Within PBE+U, Cr6OsO12 in R-3 is found to have an E_f of -2.03 eV per atom. Within optB88-vdW, ZrHfPb₂O₆ in P4/mmm, tetragonal (remark: doubtful: it includes the strain energy of another functional's geometry) is found to have an E_f of -2.80 eV per atom. Within DFT-PBE, InCd₂N in Cmcm, orthorhombic is found to have an E_f of 0.44 eV per atom. LiCs₃Ge₄ in Pnma, orthorhombic was studied in PET-OMat-S+D3(BJ) (machine-learned potential), where its E_f equals -0.28 eV per atom. Within DFT-PBEsol, Nb₃TaAs₂P₂ in Cm, monoclinic is found to have an E_f of -0.90 eV per atom. Within WC, SnPbK₂Cl₆ in P4/mmm, tetragonal (remark: doubtful: it includes the strain energy of another functional's geometry) is found to have an E_f of -1.41 eV per atom. Within WC, NbTa₂C₃ in Ima2, orthorhombic is found to have an E_f of -0.16 eV per atom. Within DFT (LDA), InAgSSe in R3m, rhombohedral (remark: doubtful: it includes the strain energy of another functional's geometry) is found to have an E_f of -0.38 eV per atom. Within DFT (LDA), Sr2AlNbO6 in P4/mmm (remark: doubtful: it includes the strain energy of another functional's geometry) is found to have an E_f of -3.33 eV per atom. AlCuTi₂ in Pmmm, orthorhombic was studied in RPBE (remark: doubtful: it includes the strain energy of another functional's geometry), where its E_f equals -0.19 eV per atom. Within MACE-MPA-0 (machine-learned potential), ZnMg₂O₃ in C2/c, monoclinic is found to have an E_f of -2.37 eV per atom. AuIr in Pm3̄m, cubic was studied in BLYP (remark: doubtful), where its E_f equals 0.59 eV per atom. GaAuBa₂Cl₈ in P4mm, tetragonal was studied in PET-MAD-S 1.6 (machine-learned potential) (remark: doubtful: it includes the strain energy of another functional's geometry), where its E_f equals -1.76 eV per atom. Within DFT-PBEsol, Ti₅HfO₆ in P6̄, hexagonal is found to have an E_f of -2.74 eV per atom. FeCsBr₄ in P4/mmm, tetragonal was studied in DFT-r2SCAN, where its E_f equals -1.21 eV per atom. Zn₂SSe in R3̄m, rhombohedral was studied in DFT (LDA) (remark: doubtful: it includes the strain energy of another functional's geometry), where its E_f equals -0.55 eV per atom. Pb4SnSeTe4 in R3m was studied in rev-vdW-DF2, where its E_f equals -0.43 eV per atom. Hg₂PbSTe₂ in P3m1, trigonal was studied in DFT (LDA), where its E_f equals -0.11 eV per atom. RhCo in C2/m, monoclinic was studied in MACE-MPA-0 (machine-learned potential), where its E_f equals 0.06 eV per atom. Ti₂CuRu in P4/mmm, tetragonal was studied in DFT-PBE (remark: doubtful: it includes the strain energy of another functional's geometry), where its E_f equals -0.38 eV per atom. Within PET-MAD-S 1.6 (machine-learned potential), CuLi₂Sb in Fm3̄m, cubic is found to have an E_f of -0.29 eV per atom. WCuPb₂Se₆ in I4/m, tetragonal was studied in DFT-PBE (remark: doubtful: it includes the strain energy of another functional's geometry), where its E_f equals -0.15 eV per atom. Within DFT-PBE, IrTi₅Hf₂Si₈ in Pm, monoclinic (remark: doubtful: it includes the strain energy of another functional's geometry) is found to have an E_f of -0.70 eV per atom. Fe₄SrO₇ in C2/c, monoclinic was studied in PBE+U, where its E_f equals -1.97 eV per atom.